{"formula": "CrPd4", "sg": "I4/m", "xc": "hybrid DFT (HSE06)", "remark": "not the ground state; doubtful: it includes the strain energy of another functional's geometry", "formation enthalpy [eV atom⁻¹]": -0.20}
{"formula": "cobalt zirconium titanium germanide Co2ZrTi2Ge4", "sg": "C2/m", "xc": "mBEEF", "remark": "doubtful: it includes the strain energy of another functional's geometry", "formation enthalpy [eV atom⁻¹]": -0.58}
{"formula": "barium nickel oxide Ba6Ni5O15", "sg": "R32", "xc": "SOGGA11", "remark": "doubtful: it includes the strain energy of another functional's geometry", "formation enthalpy [eV atom⁻¹]": -1.34}
{"formula": "beryllium zinc telluride Be3Zn4Te7", "sg": "R3m", "xc": "SCAN", "remark": "doubtful: it includes the strain energy of another functional's geometry", "formation enthalpy [eV atom⁻¹]": -0.43}
{"formula": "Cd2SnPbPAs3", "sg": "P1", "xc": "hybrid DFT (HSE06)", "formation enthalpy [eV atom⁻¹]": -0.10}
{"formula": "lanthanum copper gallium germanide LaCu2GaGe", "sg": "P4/nmm", "xc": "PET-MAD-S 1.6 (machine-learned potential)", "formation enthalpy [eV atom⁻¹]": -0.57}
{"formula": "intermetallic NiAg2Cu3Ir", "sg": "Cm", "xc": "DFT (r2SCAN)", "formation enthalpy [eV atom⁻¹]": 0.27}
{"formula": "lanthanum nickel indium sulfide La3NiInS7", "sg": "P6_3", "xc": "GAM", "remark": "not the ground state; doubtful: it includes the strain energy of another functional's geometry", "formation enthalpy [eV atom⁻¹]": -1.24}
{"formula": "Sn3Ge5S2Se4Te2", "sg": "I4mm", "xc": "rMS-RPBEl", "remark": "doubtful: it includes the strain energy of another functional's geometry", "formation enthalpy [eV atom⁻¹]": -0.14}
{"formula": "cobalt ruthenium nickel silicide CoRu3Ni4Si4", "sg": "Pm", "xc": "DFT (PBEsol)", "formation enthalpy [eV atom⁻¹]": -0.56}
{"formula": "In4Bi", "sg": "C2/m", "xc": "DFT (PBEsol)", "formation enthalpy [eV atom⁻¹]": 0.01}
{"formula": "copper cadmium gallium telluride CuCd2GaTe4", "sg": "I-42m", "xc": "PET-OMat-S (machine-learned potential)", "formation enthalpy [eV atom⁻¹]": -0.35}